{"compound": "amorphous In-Ga-Zn-O (In:Ga:Zn = 2:1:2)", "system": "In atom (bonded to 4 O; to 5 O without the defect; 3.54 Å from the defect) at an O vacancy holding two H (charge +2; as one H on metal and a hydroxyl; the missing O was bonded to 1 In, 1 Ga and 1 Zn; nearest metals Ga at 1.7 Å, In at 2.3 Å, Zn at 2.4 Å, In at 3.3 Å and Zn at 3.4 Å)", "method": "HSE06 on r2SCAN geometries", "remark": "such values missed their lab check, which had only other elements; a learned potential made the glass", "quadrupole coupling C_Q of ¹¹⁵In [MHz]": 291}